Computed values

Compound & Space group & Case & Functional & Remark & Result \\
\hline
Al$_{8}$Fe$_{2}$CoMn & P4/mmm & 2:2 superlattice & hybrid DFT (HSE06) & - & net moment 0.1 μB per atom \\
Bi4 S1 Se1 Te1 & R3m & superlattice with a 1 + 1 repeat & r2SCAN+D3(BJ) & - & density 8.168 g/cm³; mean distance to the nearest neighbour 2.977 Å; lattice constant a 4.289 Å; lattice constant c 41.13 Å; mean distance from Te to its 3 nearest neighbours 3.036 Å; mean distance from Se to its 3 nearest neighbours 2.890 Å \\
Ni3GaTe2 & - & sheet, two layers, turned 180°, Te over Ga & rMS-RPBEl & - & density of states within about 0.2 eV of the Fermi level 0.584 states/eV per atom \\
Ga$_{2}$ZnCo$_{4}$Fe & P4/mmm & - & PBEsol+DMFT & - & largest lasting moment of a d shell in the paramagnet 2.536 μB; largest instantaneous moment of a d shell 2.753 μB \\
ordered CsPbAs$_{0.5}$P$_{0.5}$ & R3m & 2:2 superlattice & TASK & - & mean electron mass 0.31 electron masses \\
Pb$_{2}$MgCaSr$_{2}$ & Pmc2$_{1}$ & 1:1 superlattice & DFT (r2SCAN) & - & mean distance from Mg to its 4 nearest neighbours 3.109 Å \\
ScLuCs$_{2}$Te$_{4}$ & R$\bar{3}$m & 2:2 superlattice & DFT (r2SCAN) & - & mean electron mass 0.81 electron masses \\
AuAgLa$_{2}$O$_{4}$ & P2 & 2:2 superlattice & PBEsol+D3(BJ) & - & computed band gap 1.6 eV \\
dimagnesium carbide & Fm$\bar{3}$m & - & DFT (LDA) & - & computed band gap 0.8 eV \\
GaHg$_{2}$CuSe$_{2}$S$_{2}$ & Fmm2 & 1:1 superlattice & DFT (r2SCAN) & - & volume 24 Å³ per atom \\
Pt$_{2}$Mo & I4/mmm & - & hybrid DFT (HSE06) & - & computed band gap 0.0 eV \\
Cd$_{3}$Mg$_{3}$Se$_{2}$Te$_{4}$ & Cm & - & hybrid DFT (HSE06) & - & mean distance from Se to its 4 nearest neighbours 2.641 Å \\
Co$_{2}$FeMnGe$_{2}$ & P2$_{1}$/c & 2:2 superlattice & DFT-PBEsol & - & density of states within about 0.4 eV of the Fermi level 0.798 states/eV per atom; spin polarisation near the Fermi level -38.29 %; largest spin moment on one atom 3.015 μB \\
Y2CuInC & P4/mmm & - & hybrid DFT (HSE06) & - & computed band gap 0.0 eV \\
Al$_{2}$AuAg & Pm & 3:3 superlattice & MACE-MPA-0 (machine-learned potential) & - & energy of formation -0.2 eV per atom \\
FeAlLa$_{2}$O$_{6}$ & R$\bar{3}$m & 2:2 superlattice & MACE-MPA-0 (machine-learned potential) & - & volume 12 Å³ per atom \\
germanium phosphide & - & ultrathin sheet, bilayer, 0° twist, P atop P & DFT (LDA) & - & ionization potential 5.7 eV \\
3R-NbSe2 & R3m & - & rev-vdW-DF2 & - & elastic constant C33 47.63 GPa; elastic constant C44 9.98 GPa; Poisson's ratio (Hill average) 0.269 \\
SnAlAg$_{2}$Co$_{4}$ & P4/mmm & 1:1 superlattice & DFT (r2SCAN) & doubtful: it relaxed to a cell whose proportions differ from the given one's by over 8% & volume 14 Å³ per atom \\
IrLaAs & I4$_{1}$md & - & SCAN & doubtful: it includes the strain energy of another functional's geometry & energy of formation -1.2 eV per atom \\
PtSiGe & P4/nmm & 1 + 1 superlattice & DFT (LDA) & - & density of states within about 0.4 eV of the Fermi level 0.371 states/eV per atom \\
ordered Zn$_{0.5}$Cd$_{0.5}$Se & P3m1 & 3:3 superlattice & PET-MAD-S 1.6 (machine-learned potential) & - & bulk modulus 53 GPa \\
HfTiCu3 & P21/m & 2 + 2 superlattice & SevenNet-0 (machine-learned potential) & - & volume 15 Å³ per atom \\
Ag5Pd5Sn2 & Pmmm & 1 + 1 superlattice & DFT (r2SCAN) & - & density 10.77 g/cm³; mean distance to the nearest neighbour 2.805 Å; lattice constant a 4.076 Å; lattice constant b 4.152 Å; lattice constant c 11.92 Å; mean distance from Pd to its 12 nearest neighbours 2.876 Å \\